DFT-r2SCAN predicts that Zr<sub>3</sub>TaAl<sub>2</sub>C<sub>2</sub> (space group P3m1) has a volume of 16.5 Å³ per atom.
r2SCAN+rVV10 predicts that TlCeTe<sub>2</sub> (space group R-3m) has a volume of 36.7 Å³ per atom.
DFT-r2SCAN predicts that MgCu<sub>2</sub>Au<sub>2</sub> (space group C2/m) has a volume of 15.1 Å³ per atom.
DFT-r2SCAN predicts that LaPr<sub>2</sub>NdN<sub>4</sub> (space group P2/m) has a volume of 17.8 Å³ per atom.
r2SCAN+rVV10 predicts that Y8Ge3PSe3 (space group R-3m) has a volume of 25.7 Å³ per atom.
DFT-r2SCAN predicts that Cu<sub>2</sub>NpIrO<sub>8</sub> (space group Cmmm) has a volume of 11.0 Å³ per atom.
DFT-r2SCAN gives Nb<sub>6</sub>SnSb (space group Amm2) a volume of 18.7 Å³ per atom.
DFT-r2SCAN predicts that Pd<sub>2</sub>Cu<sub>3</sub>Zn<sub>4</sub> (space group C2/m) has a volume of 13.1 Å³ per atom.